First-principles data

compound  symmetry  case  functional  remark  result
amorphous SiO2 with 4.1 OH per nm²  -  band of the symmetric C-H stretch of CH3 bonded to C (one mode per cell) at the reacting site after the step O-H* + Si(nPr)Cl3 → O-Si(nPr)Cl2* + HCl, 1.5 nm² cell  r2SCAN+rVV10  one small patch, and a learned potential made the glass; the product may have lower forms  mean length of the bonds involved in the stretch 1.093 angstrom; Cartesian IFC between the bonded atoms in the bond direction 29.8 eV/Å²
InGaZnO<sub>4</sub> in a low-density amorphous state at 5.24 g/cm³  -  Zn atom (neighbours O at 1.91, 1.93 and 2.08 Å; H at 1.61 Å; nearest metal Zn at 2.83 Å; 1.61 Å from the defect) at interstitial H (charge -1; as H on metal; nearest metals Zn at 1.6 Å, Zn at 1.7 Å, Ga at 3.0 Å, In at 3.1 Å and Zn at 3.1 Å)  LAK ΔSCF on r2SCAN geometries  not checked against measurements; a learned potential made the glass; usually not the lowest form at this charge; includes a lasting rearrangement of the glass; without the cell's charged background, about 0.2 eV higher per unit of positive charge  Zn 2p core-level binding energy shift relative to the Zn average in the defect-free film -0.40 eV
the reaction MoCp2* → Mo(cyclo[CCHCHCHCH])(Cp)* + H* on Mo(111)  -  -  rev-vdW-DF2  -  C-H bond length in the transition state (breaking bond) 1.73 angstrom; magnitude of the TS imaginary frequency with the slab atoms held fixed 809 cm⁻¹; net Bader charge on the adsorbate in the activated complex -1.42 e; zero-point energy contribution to the forward activation barrier -0.15 eV
CuZn  Pm-3m  1/2[1-11](110) slip  RPBE on r2SCAN geometries  not checked against measurements  unstable SFE with out-of-plane relaxation only 343 mJ/m²; generalized stacking fault energy (GSFE) at the end of the slip path, relaxed only normal to the fault plane 83.9 mJ/m²